DFT results

compound  symmetry  method  shear modulus of elasticity [GPa]  modulus of elasticity [GPa]
strontium thorium arsenide (SrTh2As3)  Immm, #71  r2SCAN+rVV10  49  122
lanthanum beryllium indium sulfide (La3BeInS7)  P63, #173  r2SCAN  30  77
zirconium indium antimonide (ZrIn31Sb32)  P-43m, #215  r2SCAN+rVV10  20  52
copper zinc germanide (Cu7Zn4Ge)  P1, #1  r2SCAN  43  117